## Ge5SSe5Te4 in P3m1
PET-MAD-S 1.6 (machine-learned potential) results
remark: doubtful: it includes the strain energy of another functional's geometry
energy of formation: -0.03 eV per atom

## Bi2OS2 in P4/nmm
r²SCAN results
remark: doubtful: it includes the strain energy of another functional's geometry
energy of formation: -0.76 eV per atom

## Sr2IrO4 in P2/m
vdW-DF-cx results
remark: doubtful: it includes the strain energy of another functional's geometry
energy of formation: -2.08 eV per atom

## Rb2Cd2PBi in P4mm
LAK results
remark: doubtful: it includes the strain energy of another functional's geometry
energy of formation: -0.39 eV per atom

## CH6F6N3Bi in R-3m
r²SCAN+D3(BJ) results
energy of formation: -1.17 eV per atom

## Sr5Te4Se in C2/m
HSE06 results
energy of formation: -2.00 eV per atom

## Mo12As3P in Fm-3
r²SCAN results
energy of formation: -0.05 eV per atom

## double perovskite barium iron molybdate in Fm-3m
WC results
remark: doubtful: it includes the strain energy of another functional's geometry
energy of formation: -2.54 eV per atom

## SnGeIn2O5 in P3m1
r²SCAN+rVV10 results
energy of formation: -1.25 eV per atom

## SnGaIr2Fe4 in P-4m2
optB86b-vdW results
remark: doubtful: it includes the strain energy of another functional's geometry
energy of formation: -0.10 eV per atom

## sodium lanthanum titanate (NaLaTi2O6) in P4/mmm
r²SCAN results
energy of formation: -3.38 eV per atom

## Sc3Ga in Pm-3m
LDA results
remark: doubtful: it includes the strain energy of another functional's geometry
energy of formation: -0.34 eV per atom

## Zn5Be2S4Se3 in R3m
PBEsol results
energy of formation: -0.76 eV per atom

## Al2Ba3Se6 in I4/mmm
HSE06 results
remark: doubtful: it includes the strain energy of another functional's geometry
energy of formation: -1.66 eV per atom

## V3TaMo2C4 in P-3m1
MACE-MPA-0 (machine-learned potential) results
energy of formation: -0.24 eV per atom

## Sn3Ge3SeS3Te2 in P1, P1 ordered phase, 50% dissimilar pairs
PBEsol results
energy of formation: -0.29 eV per atom